First-principles data

MnSn2O2Cl2 in C2/m by HSEsol (remark: not the ground state) => electron band mass 0.41 m_0
CuS2C2O6F6 in P-1, 2D form, layer count 1 by HISS (remark: doubtful) => electron band mass 5.90 m_0
magnesium iodide in R-3m, 2D form, 2 layers thick by rVV10 => electron band mass 0.41 m_0
Rb2NbO3F in I4mm by r2SCAN+D3(BJ) (remark: doubtful) => electron band mass 0.46 m_0
rubidium tin trichloride in Amm2 by DFT (PBEsol) => electron band mass 0.45 m_0
RbY2TlS4 in P-6m2 by HISS (remark: doubtful) => electron band mass 1.71 m_0
Sr2SnI6 in C2/m by DFT-LDA => electron band mass 0.67 m_0
Rb3LuSc2Po6 in C2/m by r2SCAN meta-GGA (remark: doubtful) => electron band mass 0.64 m_0